3C-silicon carbide (space group F-43m), substitutional iridium impurity at the carbon site (Ir_C)
functional: r2SCAN
distance from the Ir atom to its nearest neighbour, Si (charge +1): 2.18 Å
displacement of the Ir atom from the lattice site (charge +1): 0.00 Å